When GeIrNi [Pmn21] is calculated with r2SCAN, the density of electronic states g(E) within roughly 0.4 eV on either side of the Fermi level is 0.543 states/eV per atom. When NbSSe3Sn [P3m1] is calculated with r2SCAN+rVV10, the density of electronic states g(E) within roughly 0.4 eV on either side of the Fermi level is 0.492 states/eV per atom. We ran TPSS on Al5W [P6322] and found that its density of electronic states g(E) within roughly 0.4 eV on either side of the Fermi level is 0.172 states/eV per atom. When Ni2RuSi8Ti [Cmmm] (pressure: 16 GPa) is calculated with PBEsol, the density of electronic states g(E) within roughly 0.4 eV on either side of the Fermi level is 0.280 states/eV per atom. We ran PBEsol on TiTa2WCo8 [P3m1] and found that its density of electronic states g(E) within roughly 0.4 eV on either side of the Fermi level is 1.444 states/eV per atom, its spin polarisation near the Fermi level is -5.01 % and its maximum local spin moment is 0.365 μ_B. When Ir3O8Ti [C2/m] (pressure: 2.5 GPa) is calculated with PBE, the density of electronic states g(E) within roughly 0.4 eV on either side of the Fermi level is 0.406 states/eV per atom. We ran r2SCAN on CoNi4Si10 [I4/m] and found that its density of electronic states g(E) within roughly 0.4 eV on either side of the Fermi level is 0.196 states/eV per atom. We ran r2SCAN on Mo6S8Sb [R-3] ((0001)-plane biaxial strain: +4.5%, cell clamped out of plane) and found that its density of electronic states g(E) within roughly 0.4 eV on either side of the Fermi level is 0.463 states/eV per atom, its strain energy per atom is 31.16 meV/atom and its ⟨σ∥⟩ (tension positive) is 5.063 GPa. We ran PBE+D3(BJ) on ZrMoSe2Te2 [Pm] (on the lattice of TiMoSe2Te2) and found that its density of electronic states g(E) within roughly 0.4 eV on either side of the Fermi level is 0.640 states/eV per atom. We ran vdW-DF-C09 on Co8Cu2TaTi [R3m] (-2% uniaxial deformation along [0001]) and found that its density of electronic states g(E) within roughly 0.4 eV on either side of the Fermi level is 1.270 states/eV per atom, its spin polarisation near the Fermi level is -44.71 % and its maximum local spin moment is 0.946 μ_B. When HfN6Ta3Ti2 [Pmm2] (+0.75% uniaxial deformation along [001]) is calculated with PBE, the density of electronic states g(E) within roughly 0.4 eV on either side of the Fermi level is 0.421 states/eV per atom, the strain energy per atom is 0.670 meV/atom and the σ (uniaxial, tension positive) is 2.430 GPa. We ran r2SCAN on Al2ClN [P3m1] (pressure: 2 GPa) (remark: doubtful) and found that its density of electronic states g(E) within roughly 0.4 eV on either side of the Fermi level is 0.132 states/eV per atom. We ran PBEsol on FeMn3Ni12 [P4/mmm] (under biaxial strain of +3% in the (001) plane) and found that its density of electronic states g(E) within roughly 0.4 eV on either side of the Fermi level is 0.956 states/eV per atom, its spin polarisation near the Fermi level is 1.86 % and its maximum local spin moment is 3.010 μ_B. When Mg10AlAs [Amm2] (-1.2% uniaxial strain along [010]) is calculated with PBEsol, the density of electronic states g(E) within roughly 0.4 eV on either side of the Fermi level is 0.395 states/eV per atom, the strain energy per atom is 0.655 meV/atom and the σ (uniaxial, tension positive) is -0.866 GPa. When Co3NiSi8 [Pm-3m] (pressure: 16 GPa) is calculated with AM05, the density of electronic states g(E) within roughly 0.4 eV on either side of the Fermi level is 0.269 states/eV per atom. We ran PBE on Fe8Hf3Nb [P3m1] (+1.6% uniaxial deformation along [0001]) and found that its density of electronic states g(E) within roughly 0.4 eV on either side of the Fermi level is 1.023 states/eV per atom, its spin polarisation near the Fermi level is -7.67 %, its maximum local spin moment is 1.794 μ_B, its strain energy per atom is 2.546 meV/atom and its σ (uniaxial, tension positive) is 3.706 GPa.